DFT results

crystal, space group, method, remark, ratio of bulk modulus to shear modulus, longitudinal sound velocity [km s⁻¹], transverse sound velocity [km s⁻¹], average sound velocity [km s⁻¹], Debye temperature [K], lower limit of lattice thermal conductivity [W/mK]
hexagonal Ti5Si3N, #193, r²SCAN, "metallic, and in good metals electrons carry most of the heat", 1.32, 8.68, 5.33, 5.88, 734, 1.9
monoclinic LaAg3P2S8, #15, r²SCAN, -, 3.41, 3.65, 1.68, 1.89, 197, 0.48
triclinic SnSb2Se5, #1, r2SCAN+rVV10, -, 2.18, 2.06, 1.10, 1.23, 114, 0.23
Heusler TbCu2In, -, r²SCAN, "metallic, and in good metals electrons carry most of the heat", 2.18, 4.07, 2.17, 2.43, 276, 0.68
cubic Ca6YSe8, #225, r2SCAN+rVV10, "metallic, and in good metals electrons carry most of the heat", 1.95, 4.46, 2.46, 2.74, 272, 0.58
hexagonal Ba4SrAl6, #187, r²SCAN, "metallic, and in good metals electrons carry most of the heat", 1.74, 3.70, 2.11, 2.34, 220, 0.44
cubic SrNiGe, #198, r²SCAN, "metallic, and in good metals electrons carry most of the heat", 2.48, 4.39, 2.25, 2.52, 269, 0.64
Ti2Pt2AlSb, I-42d, r²SCAN, -, 2.29, 5.05, 2.66, 2.97, 332, 0.82